Simulation summary

ZrTiSe4, Al substituting for Ti in a sheet, under +0.5% of biaxial strain in its plane, 25% Al by DFT (PBEsol) -> density of states within about 0.4 eV of the Fermi level 0.179 states/eV per atom
V<sub>2</sub>Mn (P-3m1), (0001) facet, 5.2 Å thick layer by DFT-LDA (remark: doubtful) -> work function 3.96 eV
BeGeAs<sub>2</sub> (R3m), Si at the Ge position, substituted fraction x = 1/7 by r2SCAN+D3(BJ) -> density of states within about 0.4 eV of the Fermi level 0.040 states/eV per atom
trigonal ordered ZnS$_{0.25}$Se$_{0.25}$Te$_{0.5}$ (P3m1), (11$\bar{2}$0)-oriented surface, 10.2 Å film by DFT (PBEsol) -> surface energy 0.24 J/m2
PtNiGeSi (Pmn2<sub>1</sub>), Ag at the Pt position, substituted fraction x = 1/8 by DFT (PBEsol) -> lattice constant a 3.501 Å, lattice constant b 5.532 Å, lattice constant c 5.850 Å, mean distance from the doped site to its 10 nearest neighbours 2.656 Å, change in volume per atom 0.623 %
IrCuGe<sub>2</sub> (Pnnm) by optB88-vdW (remark: doubtful: it includes the strain energy of another functional's geometry) -> formation energy -0.13 eV/atom
YSc<sub>3</sub>InN<sub>5</sub> (Cm) by DFT (PBEsol) -> lattice constant a 10.69 Å, lattice constant b 3.254 Å, lattice constant c 7.963 Å
TaNO (C2/m), (100) surface, 12.4 Å film by DFT (PBEsol) -> ionization potential 6.92 eV
NbSe2Br2 (C2/m) by HSE06 hybrid DFT -> theoretical band gap 1.55 eV
CdHgSSe (P3m1) by DFT (PBE) -> lattice constant a 4.307 Å, lattice constant c 7.048 Å, density 6.219 g/cm³, mean distance to the nearest neighbour 2.617 Å, mean distance from Se to its 4 nearest neighbours 2.684 Å
ZrMo2N3 (Cmc21), (010) surface, 15.0 Å film by r2SCAN meta-GGA -> work function 3.94 eV
boron nitride, sheet by DFT (PBE) -> lattice constant a 2.512 Å, mean distance to the nearest neighbour 1.451 Å, height between the outermost atoms 0.000 Å, mean distance from N to its 3 nearest neighbours 1.451 Å
NaYBi (I4/mmm) by DFT (PBEsol) -> volume 31.7 Å³/atom
WMoN2 (P3m1), (11-20) surface, 7.0 Å film by r2SCAN meta-GGA -> work function 4.45 eV
In<sub>2</sub>PAs (P2<sub>1</sub>3) by GFN1-xTB (tight binding) -> bulk modulus 65 GPa
Mo<sub>4</sub>S<sub>2</sub>Se<sub>3</sub>Te<sub>3</sub> (P3m1), neutral missing S atom (site 2 of 2), 36-atom simulation cell by r2SCAN+rVV10 -> mean outward shift of the defect site's first shell of neighbours 0.083 Å, largest shift of a host atom 0.189 Å
A-type Y2O3 (P-3m1) by DFT-LDA (remark: doubtful: it includes the strain energy of another functional's geometry) -> formation energy -3.93 eV/atom [expt.: Y2O3 (Ia-3): formation enthalpy = -440 kcal/mol (298 K)]
TaNb2CN2 (Immm), (010) surface, 6.6 Å film by DFT (PBE) (remark: doubtful: it includes the strain energy of another functional's geometry) -> surface energy 1.35 J/m2
Al<sub>4</sub>SbAs<sub>2</sub>P (P-42m) by PET-OMat-S (machine-learned potential) -> shear modulus (Hill average) 36.45 GPa, Young's modulus (Hill average) 91.91 GPa, highest zone-centre vibration of the computed cell 379.1 cm⁻¹, energy of mixing from Al4Sb3P and Al4As3P in the P-43m structure 20.91 meV/atom
PbSi3C3Sn (Pm) by r2SCAN meta-GGA -> density of states within about 0.4 eV of the Fermi level 0.223 states/eV per atom
zincblende boron phosphide (F-43m), (1 1 0) facet, 16.0 Å thick layer by rev-vdW-DF2 (remark: doubtful: it includes the strain energy of another functional's geometry) -> surface energy 2.23 J/m2
wurtzite indium arsenide, (10-10) facet, 11.2 Å thick layer by DFT (PBEsol) -> ionization potential 4.87 eV [expt.: InAs (F-43m): ionisation energy = 5.3 eV (photoemission threshold)]
dibarium nitride (R-3m), (11-20) facet, 6.0 Å thick layer by r2SCAN+D3(BJ)+SOC -> work function 2.09 eV
AuAg<sub>6</sub> (R-3), (11-20) facet, 11.4 Å thick layer by DFT (PBE) -> work function 4.21 eV
FeSi-type osmium monosilicide (P2<sub>1</sub>3), (0 0 1) facet, 7.1 Å thick layer by revPBE -> theoretical band gap 0.00 eV [expt.: bulk OsSi (cubic, P213): band gap = 0.34 eV]
RuTeSe (P213) by PBE0 (remark: doubtful: it includes the strain energy of another functional's geometry) -> energy of mixing from RuTe2 and RuSe2 in the Pa-3 structure 9.442 meV/atom
YNi5 (P6/mmm), Fe substituting for Ni (6-fold site), 3.33% Fe by DFT (PBEsol) -> lattice constant a 4.816 Å, lattice constant c 3.900 Å, mean distance from the doped site to its 6 nearest neighbours 2.395 Å, change in volume per atom 0.368 %
Zn<sub>2</sub>SeTe (R3m) by DFT (PBEsol) -> lattice constant a 4.145 Å, lattice constant c 20.29 Å
Ge2SiN4 (Cc), neutral N interstitial, 28-atom cell by DFT (PBE) (remark: doubtful) -> largest spin moment on one atom 0.175 μB
B31 nickel monosilicide, (1 0 0) facet, 5.1 Å thick layer by DFT (PBEsol) -> mean distance to the nearest neighbour 2.259 Å, distance between the film's outermost nuclei 4.104 Å, shortest distance between two atoms 2.244 Å
CdSnSeTe (R3m) by PET-MAD-S 1.6 (machine-learned potential) -> lowest optical phonon at the zone centre (negative if imaginary) 55.41 cm⁻¹
Ge<sub>2</sub>N<sub>2</sub>O (Cm), P at the O position, substituted fraction x = 1/6 by SevenNet-l3i5 (machine-learned potential) -> substitution energy 4.05 eV